Calculations on Ti4MnAu3 in P4/mmm with r2SCAN+rVV10 yield a ΔEf of -0.40 eV/atom.
With r2SCAN+D3(BJ), we obtain for Ag2GeS2Se in Cmc21 a ΔEf of -0.30 eV/atom.
Calculations on InB2P2As in P3m1 with DFT-r2SCAN yield a ΔEf of 0.05 eV/atom.
With DFT-HSE06, we obtain for Al8NiCoRh6 in I4/mmm (remark: doubtful: it includes the strain energy of another functional's geometry) a ΔEf of -1.15 eV/atom.